According to GGA-PBEsol, a sheet of Bi2O2ClBr (-2% biaxial strain in its plane) has a wavenumber of the lowest-lying optical phonon at the Brillouin zone centre (negative if imaginary) of 73.37 cm⁻¹.
At the PET-OMat-S (machine-learned potential) level, Zn8In (I4/mmm) shows a wavenumber of the lowest-lying optical phonon at the Brillouin zone centre (negative if imaginary) of 35.51 cm⁻¹.
At the SevenNet-0+D3(BJ) (machine-learned potential) level, ordered Mg0.4Zn0.6Se (Imm2) shows a wavenumber of the lowest-lying optical phonon at the Brillouin zone centre (negative if imaginary) of 48.31 cm⁻¹.
At the PET-OMat-S (machine-learned potential) level, NiAu4Cu3 (Pmmm) shows a wavenumber of the lowest-lying optical phonon at the Brillouin zone centre (negative if imaginary) of 49.38 cm⁻¹.
According to PET-OMAD-S (machine-learned potential), Sr2VPtO6 (Fm-3m) has a wavenumber of the lowest-lying optical phonon at the Brillouin zone centre (negative if imaginary) of -155.2 cm⁻¹.
At the rVV10 level, ordered VSnS3.5Se0.5 (P3m1) shows a wavenumber of the lowest-lying optical phonon at the Brillouin zone centre (negative if imaginary) of -159.3 cm⁻¹.
According to GGA-PBEsol, VRuMn2 (P4/mmm) (remark: not the ground state) has a wavenumber of the lowest-lying optical phonon at the Brillouin zone centre (negative if imaginary) of 150.7 cm⁻¹.
According to PET-OMat-S (machine-learned potential), TaIrCoZn (F-43m) has a wavenumber of the lowest-lying optical phonon at the Brillouin zone centre (negative if imaginary) of 156.9 cm⁻¹.
According to GGA-PBEsol, Rb3NbO8 (I-42m) (at the lattice parameters of K3NbO8) has a wavenumber of the lowest-lying optical phonon at the Brillouin zone centre (negative if imaginary) of 45.21 cm⁻¹, an average electronic part of the relative permittivity of 3.022, a directionally averaged long-wavelength refractive index of 1.738 and an optical anisotropy Δn (n_e − n_o) of 0.001.
At the MACE-MPA-0 (machine-learned potential) level, Ti2Mg5 (R-3m) shows a wavenumber of the lowest-lying optical phonon at the Brillouin zone centre (negative if imaginary) of 45.78 cm⁻¹.
According to GGA-PBEsol, AgZn5 (P-62m) has a wavenumber of the lowest-lying optical phonon at the Brillouin zone centre (negative if imaginary) of 101.2 cm⁻¹.
At the GGA-PBEsol level, Au5Cu3 (P4/mmm) shows a wavenumber of the lowest-lying optical phonon at the Brillouin zone centre (negative if imaginary) of 35.51 cm⁻¹.
At the PET-OMAD-S (machine-learned potential) level, NiAl3 (Pmmm) ((001)-plane biaxial strain: -1.6%) shows a wavenumber of the lowest-lying optical phonon at the Brillouin zone centre (negative if imaginary) of 154.7 cm⁻¹.
At the DFT-LDA level, Ir2HgGa (Fm-3m) shows a wavenumber of the lowest-lying optical phonon at the Brillouin zone centre (negative if imaginary) of 104.3 cm⁻¹.
According to SevenNet-0 (machine-learned potential), Ti2W2Co2NiPt (Cmmm) has a wavenumber of the lowest-lying optical phonon at the Brillouin zone centre (negative if imaginary) of 59.47 cm⁻¹.
According to PET-OMat-S (machine-learned potential), Ti3Au2In (P4/mmm) has a wavenumber of the lowest-lying optical phonon at the Brillouin zone centre (negative if imaginary) of 58.48 cm⁻¹.